Simulation summary

DFT-r2SCAN gives LiRhSe2 (space group P-3m1) a ΔH_f of -0.88 eV/atom. rev-vdW-DF2 gives orthorhombic ZrAgAl (space group Cmcm, #63) (remark: doubtful: it includes the strain energy of another functional's geometry) a ΔH_f of -0.31 eV/atom. r2SCAN+D3(BJ)-ATM+SOC gives Ca4MgAu (space group F-43m) a ΔH_f of -0.38 eV/atom. DFT-HSE06 predicts that TlInSe (space group C2/m) (remark: doubtful: it includes the strain energy of another functional's geometry) has a ΔH_f of -0.38 eV/atom. DFT-r2SCAN predicts that tetragonal NiNbGe₂ (space group P4/nmm, #129) has a ΔH_f of -0.37 eV/atom. PET-OMat-S (machine-learned potential) predicts that tetragonal SrNbIr (space group P4/nmm, #129) has a ΔH_f of -0.32 eV/atom. DFT-HSE06 predicts that monoclinic Ca₃PbAg₄Bi₄ (space group Cm, #8) (remark: doubtful: it includes the strain energy of another functional's geometry) has a ΔH_f of -0.46 eV/atom. optPBE-vdW gives rhombohedral Hf₃NbN₄ (space group R3̄m, #166) (remark: doubtful: it includes the strain energy of another functional's geometry) a ΔH_f of -1.69 eV/atom. SevenNet-0 (machine-learned potential) predicts that hexagonal HfPtZn (space group P6̄2m, #189) has a ΔH_f of -0.84 eV/atom. DFT-PBEsol predicts that orthorhombic Sr₂Ta₂O₇ (space group Cmcm, #63) has a ΔH_f of -3.15 eV/atom. DFT-r2SCAN predicts that orthorhombic Rb₂MgZnAu₂Te₄ (space group C222, #21) has a ΔH_f of -0.78 eV/atom. DFT-r2SCAN gives orthorhombic Ag₂In (space group Pnma, #62) a ΔH_f of -0.04 eV/atom. AM05 predicts that trigonal Rh₂Ga₂Ge (space group P3̄m1, #164) (remark: doubtful: it includes the strain energy of another functional's geometry) has a ΔH_f of -0.48 eV/atom. DFT-r2SCAN gives cubic TiCoNiZn (space group F4̄3m, #216) a ΔH_f of -0.32 eV/atom. DFT (LDA) predicts that orthorhombic CaAgSb (space group Pnma, #62) (remark: doubtful: it includes the strain energy of another functional's geometry) has a ΔH_f of -0.75 eV/atom. DFT-r2SCAN gives hexagonal YPt₂Sn (space group P6₃/mmc, #194) a ΔH_f of -1.09 eV/atom.